According to BEEF-vdW, Ba2CuZn (P63/mmc) has a D(E) averaged from about 0.2 eV below to about 0.2 eV above E_F of 0.850 states/eV per atom.
According to optB88-vdW, a (110) film of BaSr2Zn (about 8 Å thick (on the ordered crystal's own axes)) has a D(E) averaged from about 0.2 eV below to about 0.2 eV above E_F of 0.991 states/eV per atom.
At the DFT (r2SCAN) level, a Mg6ZnIn2(10-10) slab (P-62m) (thickness t = 21.0 Å) (remark: doubtful) shows a D(E) averaged from about 0.2 eV below to about 0.2 eV above E_F of 0.374 states/eV per atom.
According to hybrid DFT (HSE06), a V3Mo4(100) slab (I4/mmm) (thickness t = 6.1 Å) has a D(E) averaged from about 0.2 eV below to about 0.2 eV above E_F of 0.794 states/eV per atom.